{"compound": "dissociation of adsorbed CH₂CHCH into adsorbed CHCHCH and H on the N/Ti-terminated TiN(100) surface", "method": "harmonic transition-state theory on optB88-vdW//rev-vdW-DF2", "remark": "the same calculation in rev-vdW-DF2 missed its lab check on barriers", "log10 of the forward rate coefficient in s⁻¹ at 200 °C": -4.0, "log10 of the forward rate coefficient in s⁻¹ at 300 °C": -1.3, "log10 of the forward rate coefficient in s⁻¹ at 400 °C": 0.6, "lg(k_rev/s⁻¹) at 300 °C, site-normalised, unit coverages": 6.4}
{"compound": "zircon (ZrSiO₄)", "system": "interstitial F (Fᵢ) diffusion, path: the lowest for long-range travel along one line, charge -1", "method": "DFT-PBEsol", "remark": "not checked against measurements", "diffusion barrier [eV]": 0.03}
{"compound": "splitting of chemisorbed AlCl₃F into adsorbed AlCl₂F and a chlorine adatom on Al-terminated RuAl(100)", "method": "r²SCAN+rVV10//rev-vdW-DF2", "remark": "the same calculation in rev-vdW-DF2 missed its lab check", "reaction barrier measured from the adsorbed reactant [eV]": 0.27}
{"compound": "amorphous 2:1:3 indium-gallium-zinc oxide", "system": "H atom (of a hydroxyl; nearest O at 1.014 and 1.52 Å; its O has Zn at 1.98 Å (which has 4 O), In at 2.16 Å (5 O), Zn at 2.33 Å (4 O)) at an O vacancy holding two H (charge +2; as one H on metal and a hydroxyl; the missing O was bonded to 1 In and 2 Zn; nearest metals Zn at 1.9 Å, In at 2.2 Å, Zn at 2.4 Å, In at 3.1 Å and Zn at 3.6 Å)", "method": "LAK on r²SCAN geometries", "remark": "such values missed their lab check, which had only other elements; a learned potential made the glass", "²H quadrupole coupling C_Q (eQV_zz/h) [MHz]": 0.149, "η_Q": 0.10}
{"compound": "gaseous Ir(chd)⁺", "system": "cation of: (1,3-cyclohexadiene)iridium", "method": "ωB97M-V//ωB97X-D3(BJ)", "ground-state spin multiplicity (2S + 1)": 1}
{"compound": "Br⁻ production by DEA to gas-phase SnFBr₂ with SnFBr as the neutral fragment", "method": "PBE0-D3(BJ)//ωB97X-D3(BJ)", "remark": "not checked against measurements", "thermochemical threshold E_th(0 K) [eV]": -1.87}
{"compound": "pair of neutral Sc and La atoms in vacuum", "system": "lowest state found, referenced to the free atoms", "method": "scalar-relativistic MP2", "remark": "not checked against measurements", "interaction energy ΔE_int at 0.9 Å [eV]": 259.5, "interaction energy ΔE_int at 1 Å [eV]": 172.2, "interaction energy ΔE_int at 1.1 Å [eV]": 112.7, "interaction energy ΔE_int at 1.2 Å [eV]": 75.74, "interaction energy ΔE_int at 1.4 Å [eV]": 34.71, "interaction energy ΔE_int at 1.6 Å [eV]": 14.98}
{"compound": "surface reaction CH₂OH(a) → CH₂(a) + OH(a) over Si-terminated IrSi(011) (axes b < a < c)", "method": "harmonic transition-state theory on r²SCAN+rVV10//rev-vdW-DF2", "remark": "the same calculation in rev-vdW-DF2 missed its lab check on barriers", "log10 of the forward rate coefficient in s⁻¹ at 200 °C": 12.3, "log10 of the forward rate coefficient in s⁻¹ at 300 °C": 12.5, "log10 of the forward rate coefficient in s⁻¹ at 400 °C": 12.6, "lg(k_rev/s⁻¹) at 300 °C, site-normalised, unit coverages": -1.7}
{"compound": "atomic silicon on Ni-terminated delta-Ni₂Si(100) (axes b < a < c)", "system": "in-plane cell area 1.05 nm²", "method": "rev-vdW-DF2", "remark": "not checked against measurements; the surface itself rearranges; at best metastable in rev-vdW-DF2", "average formation energy per adsorbate with respect to SiH₄ and H₂ gases, 21.0 adsorbates/nm² [eV]": -0.16}
{"compound": "hexafluoroacetylacetone (enol) adsorbed on hydroxylated monoclinic ZrO2(-111), with 4.5 bridging OH per nm²", "system": "0.75 intact molecules per nm²", "method": "rev-vdW-DF2//r²SCAN+rVV10", "remark": "not checked against measurements; at best metastable, as a reacted form is lower in r2SCAN+rVV10; a bond of the surface opens", "energy of adsorption, negative when adsorption is favorable [eV]": -1.28}
{"compound": "amorphous In-Ga-Zn oxide (In:Ga:Zn = 4:2:3)", "system": "O atom (bonded to 2 In and 2 Zn at 1.95 to 2.26 Å), defect-free, quenched sample 2", "method": "HSE06 on r²SCAN geometries", "remark": "such values missed their lab check; a learned potential made the glass", "C_Q(¹⁷O) [MHz]": -2.12}
{"compound": "Al on the Si site at the (011) twin boundary in MnP-type NiSi", "system": "number of solute atoms per unit GB area = 1.51 nm⁻²", "method": "DFT (r2SCAN)", "remark": "not checked against measurements; the solute's site lies off the boundary plane", "segregation energy relative to the equivalent site in bulk NiSi (negative if bound), most stable site [eV]": 0.07}
{"compound": "freestanding HfO₂ membrane with (011) faces and 8 cation layers, derived from the polar oIII polymorph (Pca2_1)", "system": "polar axis along c, 3 HCl adsorbed on each surface per 37 Å² cell", "method": "r²SCAN+rVV10", "remark": "not checked against measurements; it may have no barrier to the lower form; only metastable", "average net cation charge from Bader analysis in cation layer 1, counted from the face with positive bound charge [e]": 2.61, "average net cation charge from Bader analysis in cation layer 2, counted from the face with positive bound charge [e]": 2.64, "average net cation charge from Bader analysis in cation layer 3, counted from the face with positive bound charge [e]": 2.66, "average net cation charge from Bader analysis in cation layer 4, counted from the face with positive bound charge [e]": 2.66, "average net cation charge from Bader analysis in cation layer 5, counted from the face with positive bound charge [e]": 2.67, "average net cation charge from Bader analysis in cation layer 6, counted from the face with positive bound charge [e]": 2.67}
{"compound": "Ir(111)-(2×2)-O (θ = 1/4, fcc sites)", "system": "C atom (bonded to 3 H and N; C-N 1.45 Å; one of 4 alike) of intact adsorbed HfCp(NMe2)3, surface coverage 0.98 nm⁻²", "method": "r²SCAN ΔSCF on r²SCAN+rVV10 geometries", "remark": "its lab check passed, but had no case like this; the hole is probably overscreened in this small cell; a charge-transfer final state, so the main line may lie higher", "Fermi-referenced C 1s XPS binding energy calibrated to a single measured peak [eV]": 285.37}
{"compound": "an isolated pair of neutral Si and Ga atoms", "system": "lowest electronic state found, relative to the separate atoms", "method": "scalar-relativistic ωB97M-V", "remark": "not checked against measurements", "interaction energy ΔE_int at 1.1 Å [eV]": 42.76, "interaction energy ΔE_int at 1.2 Å [eV]": 28.44, "interaction energy ΔE_int at 1.3 Å [eV]": 18.80, "interaction energy ΔE_int at 1.4 Å [eV]": 12.14, "interaction energy ΔE_int at 1.5 Å [eV]": 7.493, "interaction energy ΔE_int at 1.6 Å [eV]": 4.278}
{"compound": "the aqueous cleavage of the Si-N bond of Si(NH2)3-NHCH3 (a cluster model of SiCN) by acid hydrolysis with H3O⁺", "system": "3 further explicit waters, etchant at 1 mol/L, associative path", "method": "LC-ωPBE-D3(BJ)/SMD//B3LYP-D4", "remark": "this method missed its lab check; the change with temperature is unreliable; probably overstates the barrier, as another protonated group would leave first; ωB97M-V's Si-N barriers are far below those from measured etch rates", "log10(k_Eyring/s⁻¹) per bond at 80 °C with 1 mol/L etchant": 6.2, "log10(k_Eyring/s⁻¹) per bond at 160 °C with 1 mol/L etchant": 7.6}